{"formula": "YZnGe", "sg": "P63/mmc", "xc": "DFT-r2SCAN", "mean atomic volume [Å³/atom]": 20.1}
{"formula": "GaTeBr", "sg": "Pnnm", "xc": "r2SCAN+D4", "net magnetic moment μ [μB per atom]": 0.00}
{"formula": "RbBeSb", "sg": "C2/m", "xc": "DFT-HSE06", "computed energy band gap [eV]": 1.37}
{"formula": "Cs2AgGaF6", "sg": "P-3m1", "xc": "DFT-HSE06", "computed energy band gap [eV]": 4.92}
{"formula": "BaCaGe", "sg": "P6₃/mmc", "xc": "DFT-PBE", "formation energy per atom [eV/atom]": -0.49}
{"formula": "BaSrYH₇", "sg": "Cm", "xc": "r2SCAN+rVV10", "effective hole mass m_h* along the direction of largest mass [m₀]": 0.42, "VB1–VB2 splitting at the VBM [eV]": 1.50, "minimum CB to CB+1 separation ΔE_min around the CBM [eV]": 1.63, "smallest energy separation to the next band among states near the valence band maximum [eV]": 1.37}
{"formula": "KHfS₂", "sg": "R-3m", "case": "wavelength: 633, thickness: 10", "xc": "PBE, from the optical spectrum", "plasma frequency ω_p of the free electrons [eV]": 3.85}
{"formula": "Nb₂ReOs", "sg": "Fm-3m", "xc": "PBE0", "computed energy band gap [eV]": 0.00}
{"formula": "Ti₂Ni₂In", "sg": "P4/mbm", "xc": "r2SCAN+rVV10", "width of the photon-energy interval showing hyperbolic behaviour [eV]": 0.15, "metric chroma (C*)": 2, "CIE L*": 80, "a* (redness/greenness)": 1, "b* (yellowness/blueness)": 1, "minimum plasma energy over polarizations [eV]": 2.11}
{"formula": "ThCr2Si2-type BaNi₂As₂", "xc": "DFT-r2SCAN", "mean atomic volume [Å³/atom]": 20.1}
{"formula": "Na₂SnF₆", "sg": "Fddd", "xc": "r2SCAN+rVV10", "remark": "without LO-TO splitting", "top zone-centre optical mode [1/cm]": 595}
{"formula": "NaHTe", "sg": "P21/m", "xc": "DFT-HSE06", "computed energy band gap [eV]": 2.95}
{"formula": "Sc₅Mo₄Ru₆", "sg": "I4/mmm", "xc": "DFT-PBEsol", "mean atomic volume [Å³/atom]": 15.6}
{"formula": "Y5NiPb3", "sg": "P63/mcm", "xc": "PBEsol, Reuss's bound at 300 K", "B_R (300 K, PBEsol) [GPa]": 60.7}
{"formula": "PbO", "sg": "P4/nmm", "xc": "DFT-r2SCAN", "remark": "without LO-TO splitting", "top zone-centre optical mode [1/cm]": 414}
{"formula": "Cs2Nb3TcO12", "sg": "R3m", "xc": "G0W0 with the Bethe-Salpeter equation (from r2SCAN)", "computed optical gap E_opt from G_0W_0 plus the Bethe-Salpeter equation [eV]": 2.28, "lowest direct exciton energy (G0W0+BSE) [eV]": 2.28, "computed exciton binding energy E_b accounted for in the optical band gap [eV]": 0.60}